With r²SCAN, we obtain for cubic Ga3Ru4Sc (Im-3m, cubic) a density ρ of 9.70 g cm⁻³, a ΔE vs. competing phases of 9 meV/atom, an atomization energy per atom of 5.16 eV atom⁻¹ and a Fermi-level density of states of 0.78 per eV per atom.

Calculations on Nb9Co4Ge (I4/mcm) with r²SCAN yield a density ρ of 8.72 g cm⁻³, a ΔE vs. competing phases of 39 meV/atom, an atomization energy per atom of 5.91 eV atom⁻¹ and a Fermi-level density of states of 0.75 per eV per atom.